Calculated properties

Task: estimate the HSE06 (partly with r2SCAN force constants) + T-matrix and Boltzmann transport result for the point defect Er_Ga in β-Ga₂O₃ in C2/m, monoclinic (octahedral Ga site, neutral, 1e20 defects/cm³, averaged over directions) (remark: the same calculation in r2SCAN missed its lab check; probably a little high, from the phonon mesh).
Answer: reduction in lattice thermal conductivity at room temperature 22 % and thermal resistivity increment ΔW (300 K) 17 m K/kW

Task: estimate the scalar-relativistic Hartree-Fock result for the As + Sn system (two neutral atoms in free space) (lowest electronic state found, relative to the separate atoms) (remark: not checked against measurements).
Answer: V(r = 0.3 Å) 9955.0 eV, V(r = 0.35 Å) 6723.4 eV, V(r = 0.4 Å) 4761.4 eV, V(r = 0.45 Å) 3359.0 eV, V(r = 0.5 Å) 2405.6 eV and V(r = 0.6 Å) 1342.4 eV

Q: What does r2SCAN-D4//PBE0-D3(BJ) give for the gas-phase reaction Ru(EtCp)2 + H2 → Ru(EtCp)H + EtCpH (remark: not checked against measurements)?
A: The heat of reaction at 298 K (ΔH, negative if exothermic) is 353.2 kJ mol⁻¹.

Q: What does r2SCAN ΔSCF give for the C_Si–C_N center in beta-N₄Si₃ (charge +1, on the N site with 3 Si at 1.73 Å, atom: Si with 3 N at 1.72 to 1.74 Å and 1 C at 1.93 Å, 1.9 Å from the defect) (remark: such values missed their lab check; the frozen core may make Si's shifts 10 to 20% too large)?
A: The Si 2p binding energy shift with respect to the pristine bulk is 0.29 eV, the initial-state component of the silicon 2p XPS chemical shift, referenced to the defect-free host is 0.42 eV and the ΔEB(Si 2p) due to final-state effects (vs. the pristine host) is -0.13 eV.

Q: What does PBEsol on HSE06 geometries give for the point defect Hᵢ in m-HfO₂ (charge 0, spin 1/2, about C1 symmetry, nucleus: Hf with 7 O at 2.04 to 2.25 Å, 4.29 Å from the atom with the most spin) (remark: this charge is never the stable one; the isotropic part lacks core polarization)?
A: The ¹⁷⁷Hf Fermi contact hyperfine interaction is 18.4 MHz and the ¹⁷⁷Hf anisotropic hyperfine parameter b (A∥ = a + 2b) is 1.29 MHz.

Task: estimate the HSE06 ΔSCF result for an O atom (bonded to 2 Si at 1.62 to 1.66 Å with an angle of 145°; 3.4 Å from the defect's centre; 0.5 Å into the amorphous SiO2 from the interface) at a Si dangling bond (backed by three Si, a centre of the Pb family) (charge 0; spin moment 1 μB; 1.0 Å into the Si from the interface) in a stack of crystalline Si(110) with a nitrided SiO₂ overlayer (remark: atoms' shifts narrowly missed their lab check; one small model of the interface; the mean of any spin-split line).
Answer: core-level shift (CLS) of O 1s from its mean binding energy inside the pristine (defect-free) amorphous SiO₂ -0.65 eV

Task: estimate the optB88-vdW//rev-vdW-DF2 result for the surface dissociation step CH₂CN* + * → CHCN* + H* on N/Ti-terminated TiN(100) (remark: the same calculation in rev-vdW-DF2 missed its lab check).
Answer: activation energy from the adsorbed reactant 1.84 eV

Task: estimate the r2SCAN+rVV10 result for P42/nmc tetragonal ZrO₂, Sc on 18.8% of cation sites, compensating O vacancies on 4.69% of O sites (stress-free, one quasi-random Zr26Sc6O61 cell).
Answer: Q_Bader(Sc), mean 2.12 e, Q_Bader(Zr), mean 2.69 e and Q_Bader(O), mean -1.35 e

Q: What does r²SCAN give for one added water molecule (whole or as two hydroxyls) in amorphous Ga-Zn oxide (Ga:Zn = 1:1) (at a site beside a void where it rests at charge 0 as two hydroxyls, with O bonded to Zn at 1.93 Å, Zn at 2.00 Å, Zn at 2.10 Å, and O bonded to Zn at 1.90 Å) (remark: a learned potential made the glass; not checked against measurements, and a related check on crystals missed; one site in one model)?
A: The energy change on splitting the molecule into two hydroxyl groups is -0.02 eV.

Task: estimate the r²SCAN result for a Zn atom (bonded to 4 O; 3.08 Å from the defect) at interstitial H (charge -1; as a hydroxyl; nearest metals Zn at 2.4 Å, Zn at 2.5 Å, Zn at 2.6 Å, In at 2.8 Å and Zn at 3.1 Å) in non-crystalline In–Ga–Zn oxide with [In]:[Ga]:[Zn] = 1:1:2 (remark: such values missed their lab check; a learned potential made the glass; it may ionize in a larger cell; metals trap two of the electrons, and in HSE06 such forms are almost never as stable as charge +1).
Answer: QCC C_Q for Zn-67 14.7 MHz and quadrupole asymmetry parameter η 0.23

Q: What does PBE0-D3(BJ)//ωB97X-D3(BJ) give for the gas-phase dissociative electron attachment e⁻ + HfF4(SMe2) → HfF4⁻ + Me2S (remark: not checked against measurements)?
A: The 0 K thermochemical threshold energy is 0.34 eV.

Task: estimate the HSE result for vacancy-compensated Fe-doped Pca2₁ ZrO₂, Fe on 12.5% of cation sites and vacancies on 3.12% of O sites (stress-free, one quasi-random Zr28Fe4O62 cell, single domain, axis 1 the long one and 3 along the polarization as counted from fluorite) (remark: not checked against measurements; the polar phase is strongly distorted).
Answer: C44 69 GPa, C55 49 GPa and C66 78 GPa